First-principles data

We ran r2SCAN meta-GGA on TiMoPtAl5 (Pmm2) and found that its room-temperature resistivity is 64.2 μΩ-cm.
When Ta2Nb3CN4 (P3m1) is calculated with DFT (PBEsol), the room-temperature resistivity is 21.8 μΩ-cm.
We ran r2SCAN meta-GGA on Na (Im-3m) (-0.75% biaxial strain in the (111) plane) and found that its room-temperature resistivity is 3.0 μΩ-cm. Experiment gives unstrained Na (bcc, Im-3m) a resistivity of 4.2 μΩ cm (273 K).
When CuIn3Mg3Rh2 (P-62m) is calculated with DFT (PBEsol), the room-temperature resistivity is 18.1 μΩ-cm.
We ran DFT (PBEsol) on Ir3Pt (P4/mmm) and found that its room-temperature resistivity is 7.4 μΩ-cm.
When Sr2Y (R-3m) (on the lattice of Sr2Ca) is calculated with r2SCAN meta-GGA, the room-temperature resistivity is 163.2 μΩ-cm.
When Al5Ir (I4/mcm) is calculated with r2SCAN meta-GGA, the room-temperature resistivity is 56.5 μΩ-cm.
We ran DFT (PBEsol) on CuScTi4 (P4/mmm) and found that its room-temperature resistivity is 72.9 μΩ-cm.